With PBEsol, we obtain for a neutral La-on-Rh antisite (6-fold site) in La3Rh7Au2 (space group C2/m) (36-atom cell) an average DOS within approximately ±0.4 eV of the Fermi level of 0.740 states/eV per atom.
Calculations on an In substitutional on Sn (site 2 of 2) in ZrNbSn₂S₈ (space group Pm) (1 out of 8) with r2SCAN+D3(BJ) yield an average DOS within approximately ±0.4 eV of the Fermi level of 0.194 states/eV per atom.
Calculations on a neutral Cu vacancy defect in Ni₈CuSn₂Sb (space group Cm) (supercell size: 48 atoms) with HISS yield an average DOS within approximately ±0.4 eV of the Fermi level of 0.382 states/eV per atom.
Calculations on SrLaIr₄Ge₄ (space group P4/mmm) with r2SCAN yield an average DOS within approximately ±0.4 eV of the Fermi level of 0.353 states/eV per atom.
Calculations on CsCl-type PdIn with LDA yield an average DOS within approximately ±0.4 eV of the Fermi level of 0.347 states/eV per atom.
Calculations on Ta substituting for Ir in NbIr (space group P4/mmm) (1 in 16) with r2SCAN+SOC yield an average DOS within approximately ±0.4 eV of the Fermi level of 0.696 states/eV per atom.
With PBEsol, we obtain for a neutral H interstitial in BaScP₂O₈ (space group P-3m1) (supercell size: 36 atoms) an average DOS within approximately ±0.4 eV of the Fermi level of 0.558 states/eV per atom.
With PBEsol, we obtain for a neutral Sr vacancy (next to 6 As, 3 Cu and 3 Fe) in Sr3Cu2Fe2As4 (space group P-3m1) (33-atom cell) an average DOS within approximately ±0.4 eV of the Fermi level of 0.561 states/eV per atom, a spin polarization near the Fermi level of -36.12 %, a total magnetization of the cell of 11.9 Bohr magnetons and a maximum spin magnetic moment on a single atom of 2.019 Bohr magnetons.
With r2SCAN, we obtain for a Mg substitutional on Pd in beta-PdCu (12.5% Mg-doped) an average DOS within approximately ±0.4 eV of the Fermi level of 0.324 states/eV per atom.
Calculations on a neutral Sn-on-Au antisite in AuSn₃ (space group C2) (supercell size: 32 atoms) with HSE06 yield an average DOS within approximately ±0.4 eV of the Fermi level of 0.393 states/eV per atom.
Calculations on a neutral Nb vacancy defect in TaNb₂Si₂ (space group P4/mbm) (supercell size: 30 atoms) with PBEsol yield an average DOS within approximately ±0.4 eV of the Fermi level of 0.449 states/eV per atom.
With HSE06, we obtain for a neutral Mg vacancy defect in Mg₂CoAl₃ (space group P6₃/mmc) (supercell size: 36 atoms) an average DOS within approximately ±0.4 eV of the Fermi level of 0.402 states/eV per atom.
With PBEsol, we obtain for a Cd substitutional on Cu (site 1 of 2) in famatinite-type Cu₃AsSe₄ (16.7% Cd-doped) (remark: doubtful: the average over energy may be far from the value at the Fermi level itself, and can even change the other way) an average DOS within approximately ±0.4 eV of the Fermi level of 0.360 states/eV per atom.
With AM05, we obtain for HfFe4Al (space group F-43m) an average DOS within approximately ±0.4 eV of the Fermi level of 0.820 states/eV per atom, a spin polarization near the Fermi level of 0.59 % and a maximum spin magnetic moment on a single atom of 1.679 Bohr magnetons.
With HSE06, we obtain for a neutral Al vacancy (next to 6 Al, 2 Mo, 2 Nb and 2 Ti) in TiNbMoAl5 (space group P4/mmm) (32-atom cell) an average DOS within approximately ±0.4 eV of the Fermi level of 0.376 states/eV per atom.
Calculations on a Fe substitutional on Al in PdAl₂ (space group Fm-3m) (1 out of 16) with HSE06 yield an average DOS within approximately ±0.4 eV of the Fermi level of 0.347 states/eV per atom, a spin polarization near the Fermi level of -1.53 %, a total magnetization of the cell of 3.31 Bohr magnetons and a maximum spin magnetic moment on a single atom of 3.395 Bohr magnetons.
Calculations on Li substituting for Cu in IrRhCuSi (space group F-43m) (1 in 8) with PBEsol yield an average DOS within approximately ±0.4 eV of the Fermi level of 0.414 states/eV per atom.
Calculations on a N substitutional on C in WC-type MoC (1 out of 18) with r2SCAN+SOC yield an average DOS within approximately ±0.4 eV of the Fermi level of 0.188 states/eV per atom.
With PBEsol, we obtain for a neutral P-on-Fe antisite in Ta4FeP (space group P4/mcc) (24-atom cell) an average DOS within approximately ±0.4 eV of the Fermi level of 0.754 states/eV per atom.
With AM05, we obtain for Sr₂CuO₃ (space group Immm) an average DOS within approximately ±0.4 eV of the Fermi level of 0.128 states/eV per atom.
Calculations on a neutral Rh vacancy defect (site 1 of 4) in SrLa₃Rh₈ (space group R3m) (supercell size: 36 atoms) with BEEF-vdW yield an average DOS within approximately ±0.4 eV of the Fermi level of 0.752 states/eV per atom.
With HSE06, we obtain for a neutral In vacancy defect (site 3 of 4) in ordered InP₀.₈₇₅As₀.₁₂₅ (space group Pmmm) (supercell size: 32 atoms) an average DOS within approximately ±0.4 eV of the Fermi level of 0.434 states/eV per atom.
Calculations on a neutral Te vacancy (4-fold site) in Sc3Te4 (space group Cmmm) (28-atom cell) with r2SCAN+SOC yield an average DOS within approximately ±0.4 eV of the Fermi level of 0.539 states/eV per atom.
Calculations on an As substitutional on Te (site 2 of 2) in NbWSe₃Te (space group P3m1) (1 out of 6) with r2SCAN yield an average DOS within approximately ±0.4 eV of the Fermi level of 0.542 states/eV per atom.